DFT results

- Si hopping along Si⁰-Si²⁺-O at a Si(001)/SiO2 interface, model A (entry 47: Si-Si 2.36 Å, Si-O-Si 147°): PET-MAD (a learned potential) final-state energy relative to the initial state of the hop -1.12 eV